DFT results

Calculations on Y3Sc2Ga3O12 (Ia-3d) with DFT (r2SCAN) yield a minimum gallium–oxygen bond distance d_min of 1.85 Å, a minimum scandium–oxygen bond distance d_min of 2.09 Å and a minimum yttrium–oxygen bond distance d_min of 2.37 Å.

With DFT (r2SCAN), we obtain for BaAgW2O8 (No. 2) a minimum tungsten–oxygen bond distance d_min of 1.75 Å, a minimum silver–oxygen bond distance d_min of 2.09 Å and a minimum barium–oxygen bond distance d_min of 2.63 Å.

Calculations on C10H16O3 (No. 4) with r2SCAN+rVV10 yield a minimum carbon–hydrogen bond distance d_min of 1.09 Å and a minimum carbon–oxygen bond distance d_min of 1.21 Å.

Calculations on Sc2PdSi (Amm2) with DFT (r2SCAN) yield a minimum palladium–silicon bond distance d_min of 2.62 Å, a minimum scandium–silicon bond distance d_min of 2.80 Å and a minimum scandium–palladium bond distance d_min of 2.81 Å.